Computed values

Task: estimate the PBEsol on HSE06 geometries result for the chlorine-calcium pair (ClO–CaAl) in alpha-aluminum(III) oxide (charge +2, spin 1, about C1 symmetry, nucleus: O with 4 Al at 1.88 to 2.11 Å and 1 O at 2.13 Å, 7.16 Å from the atom with the most spin).
Answer: ¹⁷O Fermi contact term -17.4 MHz, ¹⁷O anisotropic hfi parameter (A∥ − a)/2 -30.6 MHz, ¹⁷O quadrupolar coupling constant CQ -6.09 MHz and local spin population from Voronoi analysis 0.383 electrons

Task: estimate the DD-PBE0 on HSE06 geometries result for In on Hf's site next to In on Hf's site in monoclinic HfO2 [P21/c] (charge -1, spin 1/2, about C1 symmetry, nucleus: O with 2 Hf at 2.01 to 2.04 Å and 1 In at 2.22 Å, 2.74 Å from the atom with the most spin) (remark: this charge is never the stable one).
Answer: ¹⁷O Fermi contact term -4.82 MHz, ¹⁷O anisotropic hfi parameter (A∥ − a)/2 -6.91 MHz, ¹⁷O quadrupolar coupling constant CQ 0.70 MHz and local spin population from Voronoi analysis 0.038 electrons